We ran TM on Y2Pt3NiAl2 in P3m1 (remark: doubtful: it includes the strain energy of another functional's geometry) and found that its E_f is -0.93 eV per atom.

We ran r2SCAN meta-GGA on Zr3NbGa2N2 in P3m1 (in the Ti3NbGa2N2 lattice) and found that its lowest q = 0 optical phonon frequency ν_opt (minus sign if imaginary) is 94.84 cm^-1.

When Fe5Ga in C2/m (+1.6% uniaxial strain along [010]) is calculated with PBEsol+DMFT, the highest long-lived on-site d-electron moment in the paramagnetic (PM) phase is 1.985 μB and the largest instantaneous d-electron local moment is 2.438 μB.

When GaAlPN in P-4m2 is calculated with r2SCAN meta-GGA (remark: without LO-TO splitting), the highest-frequency Γ mode without LO–TO splitting is 611 cm^-1.

We ran DFT (PBEsol) on NbIrSn in F-43m and found that its electron effective mass is 0.22 mₑ.

We ran DFT (PBEsol) on CrFe5Pd4 in Cmmm (remark: doubtful) and found that its Poisson's ratio νH in the Hill approximation is 0.343, its aggregate compressional wave velocity VP is 5.299 km/s, its S-wave velocity of the polycrystalline material is 2.592 km/s and its elastic-constant Debye temperature TD is 372.8 K.

When YAuIn5 in P4/mmm is calculated with vdW-DF3-opt2, the cell volume per atom is 24.4 Å^3/atom.

When RuIr3Ga4 in Im-3m is calculated with DFT-LDA, the aggregate compressional wave velocity VP is 5.182 km/s, the S-wave velocity of the polycrystalline material is 2.610 km/s and the elastic-constant Debye temperature TD is 367.2 K.

We ran r2SCAN meta-GGA on GeHfO4 in P2_1/c and found that its E_f is -2.71 eV per atom.

When InAl2NAs2 in Cm is calculated with DFT (PBEsol), the cell volume per atom is 19.2 Å^3/atom.

When PbCd5S6 in R3 is calculated with DFT (PBEsol), the E_f is -0.57 eV per atom.

When BaCu2O3 in Cmmm is calculated with r2SCAN-L, the E_f is -1.46 eV per atom.

We ran DFT (PBEsol) on Ca2Pt3Cu in R-3m and found that its DOS within ~0.2 eV of EF is 0.574 states/eV per atom, its isotropic shear modulus μ (Hill approximation) is 58.37 GPa, its Young's modulus E in the Hill approximation is 152.7 GPa, its elastic tensor component C11 is 239.3 GPa, its elastic tensor component C12 is 100.9 GPa and its elastic tensor component C13 is 76.85 GPa.

We ran HISS on Ba2GaNbO6 in Fm-3m ((111) biaxial strain, ε∥ = +3%, ε⊥ = 0) and found that its calculated lowest direct bandgap is 5.279 eV.

We ran r2SCAN meta-GGA on Ge2CN4 in Aea2 and found that its static relative permittivity is 8.0.

We ran r2SCAN meta-GGA on Be3Mg3S5Te in P3m1 and found that its cell volume per atom is 19.9 Å^3/atom.